formula  symmetry  theory  result
TiIr6Zn5  Cmmm  r²SCAN  absorptive part ε_2 of the interband dielectric function averaged from 800 to 2500 nm 23
CdGa2Br2Cl6  P-3  r2SCAN+rVV10  absolute value of eQV_zz/h at the chlorine nucleus 33.3 MHz; highest zero-field quadrupole resonance frequency of the Cl nuclei 17.4 MHz
TiRh3In2  P4/mmm  r²SCAN  formation energy from the elements -0.67 eV per atom
CsBaCr3F12  C2/c  r2SCAN+U  formation energy from the elements -3.31 eV per atom